Simulation summary

1. reaction [P(OH)4]⁺(aq) ⇌ [PO(OH)3](aq) + H⁺(aq): r²SCAN-D4/SMD//B3LYP-D4 with 12 explicit outer waters (remark: the same calculation in ωB97M-V/SMD missed its lab check; the method's mean absolute error on like measurements is 2.6 log units; a structure keeps a stray imaginary mode; a species often fell apart among outer waters) −log Ka at 25 °C 0.3
2. dissociation of aqueous [NiF2(H2O)4] into H⁺ and [NiF2(OH)(H2O)3]⁻: ωB97M-V/C-PCM//B3LYP-D4 with no outer waters and a literature proton hydration energy (remark: the same calculation in ωB97M-V/SMD missed its lab check) −log Ka at 25 °C 14.1
3. [Pd(C3H4N2)(H2O)3]²⁺(aq) ⇌ [Pd(C3H4N2)(OH)(H2O)2]⁺(aq) + H⁺(aq), ligand, in any protonation state: imidazole: PBE0-D3(BJ)/SMD//B3LYP-D4 with 12 explicit outer waters (remark: the same calculation in ωB97M-V/SMD missed its lab check; the method's mean absolute error on like measurements is 2.2 log units; a structure keeps a stray imaginary mode) −log Ka at 25 °C 4.2
4. reaction [In(SO4)(H2O)5]⁺(aq) ⇌ [In(SO4)(OH)(H2O)4](aq) + H⁺(aq), ligand, in any protonation state: sulfate: ωB97M-V/SMD//B3LYP-D4 with 12 explicit outer waters plus a DLPNO-CCSD(T) correction found without them (remark: the same calculation in ωB97M-V/SMD missed its lab check; the method's mean absolute error on like measurements is 1.9 log units) −log Ka at 25 °C 5.5
5. dissociation of aqueous [Ni(C6H6O7)(H2O)3] into H⁺ and [Ni(C6H5O7)(H2O)3]⁻, ligand, in any protonation state: citrate: ωB97M-V/SMD//B3LYP-D4 with 12 explicit outer waters (remark: this method missed its lab check; the method's mean absolute error on like measurements is 1.6 log units) −log Ka at 25 °C 3.2, ΔrG° at 25 °C 18.2 kJ mol⁻¹
6. aqueous equilibrium [La(NH3)(H2O)7]³⁺ + H2O ⇌ [La(NH3)(OH)(H2O)7]²⁺ + H⁺: ωB97M-V/SMD//B3LYP-D4 with 12 explicit outer waters (remark: this method missed its lab check; the method's mean absolute error on like measurements is 1.6 log units) −log Ka at 25 °C 8.0, ΔrG° at 25 °C 45.5 kJ mol⁻¹
7. dissociation of aqueous [Ti(C2H4NO2)(OH)3(H2O)] into H⁺ and [TiO(C2H4NO2)(OH)2(H2O)]⁻, ligand, in any protonation state: glycinate: DLPNO-CCSD(T)/CBS//B3LYP-D4 plus ωB97M-V/SMD solvation with no outer waters and a literature proton hydration energy (remark: the same calculation in ωB97M-V/SMD missed its lab check; the method's mean absolute error on like measurements is 4.4 log units) −log Ka at 25 °C 3.8
8. dissociation of aqueous [WO2Cl2(H2O)2] into H⁺ and [WO2Cl2(OH)(H2O)]⁻: DLPNO-CCSD(T)/CBS//B3LYP-D4 plus ωB97M-V/SMD solvation with no outer waters and a literature proton hydration energy (remark: the same calculation in ωB97M-V/SMD missed its lab check; the method's mean absolute error on like measurements is 4.4 log units) −log Ka at 25 °C -0.7
9. GeCl3(OH)(aq) + H2O = GeCl3(OH)2⁻ + H⁺: ωB97M-V/C-PCM//B3LYP-D4 with no outer waters and a literature proton hydration energy (remark: the same calculation in ωB97M-V/SMD missed its lab check) −log Ka at 25 °C -4.1
10. [Ce(HO2)(H2O)6]²⁺(aq) ⇌ [Ce(HO2)(OH)(H2O)5]⁺(aq) + H⁺(aq), ligand, in any protonation state: peroxide: ωB97M-V/C-PCM//B3LYP-D4 with no outer waters and a literature proton hydration energy (remark: the same calculation in ωB97M-V/SMD missed its lab check) −log Ka at 25 °C 4.2
11. [Cd(NH2OH)(H2O)5]²⁺(aq) ⇌ [Cd(NH2OH)(OH)(H2O)4]⁺(aq) + H⁺(aq), ligand, in any protonation state: hydroxylamine: r²SCAN-D4/SMD//B3LYP-D4 with 12 explicit outer waters (remark: the same calculation in ωB97M-V/SMD missed its lab check; the method's mean absolute error on like measurements is 2.6 log units) −log Ka at 25 °C 6.1
12. [Ga(CH3N5)(OH)(H2O)4]²⁺(aq) ⇌ [Ga(CH3N5)(OH)2(H2O)3]⁺(aq) + H⁺(aq), ligand, in any protonation state: 5-aminotetrazolate: ωB97M-V/C-PCM//B3LYP-D4 with no outer waters and a literature proton hydration energy (remark: the same calculation in ωB97M-V/SMD missed its lab check) −log Ka at 25 °C -2.3
13. reaction [Zn(C2HO4)(H2O)4]⁺(aq) ⇌ [Zn(C2O4)(H2O)4](aq) + H⁺(aq), ligand, in any protonation state: oxalate: PBE0-D3(BJ)/SMD//B3LYP-D4 with 12 explicit outer waters (remark: the same calculation in ωB97M-V/SMD missed its lab check; the method's mean absolute error on like measurements is 2.2 log units) −log Ka at 25 °C -0.1
14. the aqueous equilibrium [Rh(OH)2(H2O)4]⁺ ⇌ [Rh(OH)3(H2O)3] + H⁺: ωB97M-V/SMD//B3LYP-D4 with no outer waters and a literature proton hydration energy (remark: this method missed its lab check; the method's mean absolute error on like measurements is 4.1 log units) −log Ka at 25 °C 4.8, ΔrG° at 25 °C 27.2 kJ mol⁻¹
15. the aqueous equilibrium [MoOCl(OH)2(H2O)2] ⇌ [MoOCl(OH)3(H2O)]⁻ + H⁺: PBE0-D3(BJ)/SMD//B3LYP-D4 with no outer waters and a literature proton hydration energy (remark: the same calculation in ωB97M-V/SMD missed its lab check; the method's mean absolute error on like measurements is 4.1 log units) −log Ka at 25 °C 4.3
16. dissociation of aqueous [GeCl2(OH)2(H2O)] into H⁺ and [GeCl2(OH)3]⁻: LC-ωPBE-D3(BJ)/SMD//B3LYP-D4 with no outer waters and a literature proton hydration energy (remark: the same calculation in ωB97M-V/SMD missed its lab check; the method's mean absolute error on like measurements is 4.1 log units) −log Ka at 25 °C -1.4